With r2SCAN+rVV10, we obtain for triclinic C18H22N8O2S2 [P-1, no. 2] an energy of formation of -0.1 eV/atom.

With DFT (r2SCAN), we obtain for Pd31Si12 [P321] an energy of formation of -0.6 eV/atom.